Sn3C5 (P-43m) / GGA-PBEsol / V/N: 12.8 Å³/atom
LaAu2Ge2 (Fmmm) / PBEsol+D3(BJ)-ATM / D(E) averaged from about 0.4 eV below to about 0.4 eV above E_F: 0.275 states/eV per atom
ScCu9Al2 (C2/m), neutral Cu vacancy (VCu) (6-fold site), 36-atom cell / r2SCAN+D3(BJ)-ATM / D(E) averaged from about 0.4 eV below to about 0.4 eV above E_F: 0.422 states/eV per atom
Mg3RhPd2Ga3 (P-62m), substitutional Cd impurity at the Mg site (CdMg), 1 in 9 / PET-MAD-S 1.6 (machine-learned potential) / substitutional energy: 0.68 eV
BaPdNiZn (R3m) / r²SCAN / D(E) averaged from about 0.2 eV below to about 0.2 eV above E_F: 0.522 states/eV per atom / ⟨v_F⟩: 5.438 10⁵ m/s
rubidium magnesium trichloride (P6_3/mmc), neutral Rb vacancy (VRb) (site 2 of 2), 40-atom cell, from the pure elements / r2SCAN+D3(BJ)-ATM (remark: doubtful: it includes the strain energy of another functional's geometry) / formation energy: 6.17 eV
La2SeSTe4 (Amm2) / optB88-vdW / calculated band gap E_g: 0.00 eV
PtIn2 (Fm-3m) / DFT-LDA / D(E) averaged from about 0.4 eV below to about 0.4 eV above E_F: 0.395 states/eV per atom
La3In5 (Cmcm) / r²SCAN / a-axis lattice constant: 10.46 Å / lattice parameter b: 8.475 Å / unit-cell edge length c: 10.69 Å
Cu4Cd2Si2TeSe7 (Cm) / PET-MAD-S 1.6 (machine-learned potential) / V/N: 23.5 Å³/atom
MgY2Sn9 (P4/mmm), Ti substituting for Y, 1 in 4 / AM05 / D(E) averaged from about 0.4 eV below to about 0.4 eV above E_F: 0.546 states/eV per atom
K2NbSnO6 (Fm-3m), neutral Nb vacancy (VNb), 40-atom cell / HSE / D(E) averaged from about 0.4 eV below to about 0.4 eV above E_F: 0.605 states/eV per atom
Ir3RhCo4Al8 (P4/mmm) / PBEsol+DMFT / maximum PM-phase persistent d-shell moment: 0.265 Bohr magnetons / instantaneous d-shell moment (maximum over sites): 1.359 Bohr magnetons / quasi-particle mass in units of the bare band mass: 1.423
HfTi2In (P4/mmm), Zn substituting for In, 1 in 8 / HSE / D(E) averaged from about 0.4 eV below to about 0.4 eV above E_F: 0.791 states/eV per atom
CoNiAgAl3 (I4/mmm) / r²SCAN / isotropic aggregate V_S: 2.989 km s⁻¹ / Debye temperature from elastic wave velocities: 423.3 K
MgScNi (P4/mmm) / r²SCAN / V/N: 17.6 Å³/atom
hafnium(III) nitride, (11-20)-oriented film, about 8 Å thick / HSE / electron work function: 3.66 eV
Ca3AsClBr2 (P4/mmm), Sb substituting for As, 1 in 4 / rev-vdW-DF2 (remark: doubtful: it includes the strain energy of another functional's geometry) / substitutional energy: 0.79 eV
MgZn4 (C2/m), neutral Mg vacancy (VMg), 30-atom cell / r2SCAN+D3(BJ)-ATM / D(E) averaged from about 0.4 eV below to about 0.4 eV above E_F: 0.302 states/eV per atom
TaNb3W2C3 (P3m1), neutral Ta-on-W antisite (site 1 of 2), 36-atom cell / HSE / D(E) averaged from about 0.4 eV below to about 0.4 eV above E_F: 0.298 states/eV per atom
Zr2TaSe6 (R-3) / vdW-DF2 (remark: doubtful: the average over energy may be far from the value at the Fermi level itself, and can even change the other way) / D(E) averaged from about 0.2 eV below to about 0.2 eV above E_F: 0.553 states/eV per atom
Zn2SnGeAs4 (100) surface (I-4), 11.5 Å film / HSE / mean NN distance: 2.451 Å / vertical distance between the film's topmost and bottommost nuclei: 11.77 Å / shortest interatomic distance: 2.337 Å
SnGe3Te4 (R3m), Hg substituting for Ge, 1 in 12 / r²SCAN / a-axis lattice constant: 8.554 Å / relative change in mean atomic volume: 0.986 %
CsRb4Br5 (010) surface (Immm), 10.4 Å film / HSE12s / ionization energy: 6.63 eV